First-principles data

Formula, Space group, System, Method, Remark, Result
first intermediate of F⁻ attack on the Si-O bond of the SiO2 cluster model SiF3-OSiH3 in aqueous solution, -, "6 further explicit waters, etchant at 1 mol/L, associative path; at this point: adduct", ωB97M-V/SMD//B3LYP-D4, -, Wiberg bond order between the central Si and the leaving O 0.68; IAO charge on the central Si atom 2.04 e; intrinsic atomic orbital (IAO) charge of the departing oxygen -1.01 e
Al(CH3)3Cl* + CoCl* → Al(CH3)2Cl* + Co(CH3)Cl* on Co(0001), -, -, optB88-vdW//rev-vdW-DF2, "the same calculation in rev-vdW-DF2 missed its lab check; a bond is so stretched that an adsorbate may be little more than its pieces; the barrier may be far too high, as the path may not begin at the reactant's lowest pose; only an estimate, as no saddle converged; a reactant or product has no intact minimum", energy barrier measured from the isolated adsorbed reactants 0.51 eV
clean wurtzite ZnO(10-10) slab, -, "ordered monolayer of the thiol C12H23F3S (R-SH → RS* + H*, R = 12,12,12-trifluorododecyl, H* on a surface anion), molecular coverage 3.98 nm⁻², 2 per periodic cell", optB88-vdW on rev-vdW-DF2 geometries, this kind of calculation missed its lab check; such changes were mostly too negative, "work function shift relative to the uncoated surface, from the vacuum potential step in the absence of band bending 0.77 eV"
a-Al2O3-coated a-InGaZn4O7, -, "O vacancy with 2 N in place of 2 O beside it (charge +5; spin moment 1 μB; 0.9 Å into the amorphous Al2O3 from the interface; nearest its centre are N at 0.3 Å, N at 1.1 Å and Zn at 2.2 Å) in a stack", PBEsol on HSE06 geometries, atoms' shifts narrowly missed their lab check; one small model of the interface; includes a wider rearrangement of the stack; atoms move off their sites, "initial-state Zn 2p BE with the defect minus that without it, for one atom 2.2 Å from the defect center 1.65 eV; initial-state O 1s BE with the defect minus that without it, for one atom 2.8 Å from the defect center 1.63 eV; initial-state Al 2p BE with the defect minus that without it, for one atom 2.9 Å from the defect center 1.94 eV; initial-state O 1s BE with the defect minus that without it, for one atom 2.9 Å from the defect center 0.99 eV; change in Al 2p binding energy on introducing the defect (initial-state model, single atom, lower in value of 2 kinds of site 3.0 Å from the defect centre) 1.03 eV; initial-state ΔBE(Al 2p) due to the defect (single atom, higher ΔBE of 2 site types 3.0 Å from defect center) 1.98 eV"
a Ga dangling bond (backed by three N) near the interface of SiO2 on the polar faces of Al0.25Ga0.75N, -, "0.6 Å into the Al0.25Ga0.75N from interface 1, the metal face, (0001), of Al0.25Ga0.75N against SiO2, total charge 0, reaction: among the atoms of Ga-H + HF, a step that breaks Ga-H and O-H and forms Al-F, Ga-O, Ga-O and H-H", HISS, one path at one site in one model; may include a change elsewhere in the stack; not checked against measurements, "IS energy vs. isolated neutral passivated site + HF(g) -1.30 eV; E_final − [E(isolated neutral passivated site) + E(HF, gas)] -0.54 eV"
the reaction 5 Ti(CH3)Cl3(g) + 11 Si2H6(g) → Ti5Si3(s) + 15 SiH3Cl(g) + 4 SiH4(g) + 5 CH4(g), -, -, CCSD(T) with measured sublimation enthalpies and rev-vdW-DF2's formation energy of the solid, -, reaction enthalpy ΔH at T = 298 K -7.10 eV
HfSiO4, I41/amd, "K on Si's site, with the pure elements as reservoirs", r2SCAN with HSE06 band edges, not converged with the cell's size; not checked against measurements, energy of defect formation with the Fermi level at the gap centre 10.71 eV; stable charge state q at midgap E_F -3 e
Zn atom inserted into amorphous SrTiO3, -, "q = +2, mean over supercells", DD-PBE0 on r2SCAN geometries, not checked against measurements; a learned potential made the glass, "E_m (10 Å, from lowest-energy site) 1.81 eV"